Computed values

crystal; space group; system; functional; remark; top zone-centre optical mode [cm-1]
Lu₂AlInO₆; P2₁/c; -; PBEsol; without LO-TO splitting; 652
La₃P₂Te; Immm; -; HSE06; without LO-TO splitting; 257
BaHfN2; P4/nmm; -; PBEsol; without LO-TO splitting; 706
CdCl2-type MgCl₂; -; +5.4% shear deformation between [11̄00] and [112̄0]; HSE06+D3; without LO-TO splitting; 357